DFT results

CaZn2 [P6/mmm]
functional: DFT (r2SCAN)
N(E) within ~0.4 eV of E_F: 0.583 states/eV per atom

Co2Ni2CuPd [P3m1], under uniaxial strain of -1% in the [0001] direction
functional: DFT (PBE)
N(E) within ~0.4 eV of E_F: 1.171 states/eV per atom
spin polarization ratio near the Fermi energy: -67.71 %
largest on-site spin moment: 1.835 Bohr magnetons
energy difference ΔE with respect to the unstrained lattice: 1.098 meV atom⁻¹
applied uniaxial stress (σ > 0 for tension): -2.721 GPa

VO2 [I4/m]
functional: DFT (r2SCAN)
N(E) within ~0.4 eV of E_F: 0.399 states/eV per atom
spin polarization ratio near the Fermi energy: 99.96 %
largest on-site spin moment: 1.108 Bohr magnetons

InAu3O2 [Pmma]
functional: DFT (PBEsol)
N(E) within ~0.4 eV of E_F: 0.215 states/eV per atom

TaW2MoS8 [Pmm2], under uniaxial strain of +0.8% in the [100] direction
functional: DFT (PBEsol)
N(E) within ~0.4 eV of E_F: 0.216 states/eV per atom

MoTeO6 [Pmn21]
functional: DFT (PBE)
remark: doubtful: the average over energy may be far from the value at the Fermi level itself, and can even change the other way
N(E) within ~0.4 eV of E_F: 0.174 states/eV per atom

HfWTi2O8 [Cm]
functional: DFT (PBE)
N(E) within ~0.4 eV of E_F: 0.340 states/eV per atom

Fe3Co4Ni5 [Pmm2], +3.6% shear strain between [001] and [010]
functional: DFT (PBEsol)
N(E) within ~0.4 eV of E_F: 0.891 states/eV per atom
spin polarization ratio near the Fermi energy: -45.14 %
largest on-site spin moment: 2.735 Bohr magnetons
energy difference ΔE with respect to the unstrained lattice: 6.385 meV atom⁻¹
shear stress: 5.465 GPa

TaWSe2Te2 [P3m1], (0001)-plane biaxial strain: +1.5%
functional: DFT (LDA)
remark: doubtful
N(E) within ~0.4 eV of E_F: 0.448 states/eV per atom

Mo2V2S7Te [P3m1]
functional: DFT (LDA)
N(E) within ~0.4 eV of E_F: 0.447 states/eV per atom
largest on-site spin moment: 0.000 Bohr magnetons

CoNi3Si8 [C2/m], +0.75% biaxial strain in the (010) plane
functional: DFT (PBE)
N(E) within ~0.4 eV of E_F: 0.226 states/eV per atom
energy difference ΔE with respect to the unstrained lattice: 1.288 meV atom⁻¹
average in-plane stress (tensile positive): 2.048 GPa

MgMn6Sn6 [P6/mmm]
functional: DFT (PBEsol)
remark: doubtful: the average over energy may be far from the value at the Fermi level itself, and can even change the other way
N(E) within ~0.4 eV of E_F: 0.603 states/eV per atom
spin polarization ratio near the Fermi energy: -29.62 %

TaNbC2 [P-6]
functional: DFT (PBE)
N(E) within ~0.4 eV of E_F: 0.584 states/eV per atom

Co6Ir [P-3m1]
functional: DFT (PBE)
N(E) within ~0.4 eV of E_F: 1.052 states/eV per atom
spin polarization ratio near the Fermi energy: -29.32 %
largest on-site spin moment: 1.690 Bohr magnetons

Mo4Cr2CN5 [P3m1], (0001)-plane biaxial strain: -3.6%
functional: DFT (PBE)
N(E) within ~0.4 eV of E_F: 0.505 states/eV per atom

MgCuO2 [P4mm], at a pressure of 16 GPa
functional: DFT (LDA)
N(E) within ~0.4 eV of E_F: 0.263 states/eV per atom

Ta2NbCo9 [P4/mmm], uniaxially strained by +1.5% along [110], zero transverse strain
functional: DFT (PBE)
N(E) within ~0.4 eV of E_F: 1.102 states/eV per atom
energy difference ΔE with respect to the unstrained lattice: 3.522 meV atom⁻¹
applied uniaxial stress (σ > 0 for tension): 6.386 GPa

AlBAs2 [P-62m]
functional: DFT (LDA)
N(E) within ~0.4 eV of E_F: 0.133 states/eV per atom

CdSi4 [Fmmm]
functional: DFT (PBE)
N(E) within ~0.4 eV of E_F: 0.310 states/eV per atom

Nb4InC3 [P63/mmc], under uniaxial strain of -1.6% in the [0001] direction
functional: DFT (PBEsol)
N(E) within ~0.4 eV of E_F: 0.276 states/eV per atom
energy difference ΔE with respect to the unstrained lattice: 3.519 meV atom⁻¹
applied uniaxial stress (σ > 0 for tension): -5.276 GPa

Si3CGe2 [Cm], +1% biaxial strain in the (010) plane
functional: GFN1-xTB (tight binding)
N(E) within ~0.4 eV of E_F: 0.137 states/eV per atom
energy difference ΔE with respect to the unstrained lattice: 2.313 meV atom⁻¹
average in-plane stress (tensile positive): 1.974 GPa

SrV2C2 [P4mm], alternating spin-up and spin-down (100) planes
functional: DFT (PBE)
N(E) within ~0.4 eV of E_F: 0.733 states/eV per atom
largest on-site spin moment: 0.000 Bohr magnetons
ΔE with respect to the FM-initialized state: 2.45 meV per V atom

WMoAl10 [P312], [11-20]–[1-100] shear strain: +2.25%
functional: PBE+rVV10L
N(E) within ~0.4 eV of E_F: 0.184 states/eV per atom

AlB5As6 [Amm2], at a pressure of 2 GPa
functional: DFT (LDA)
remark: doubtful
N(E) within ~0.4 eV of E_F: 0.098 states/eV per atom